First-principles data

## gaseous CoCl2(SMe2), name: dichloro(dimethyl sulfide)cobalt
ωB97M-V//ωB97X-D3(BJ) results
2S+1 (ground state): 4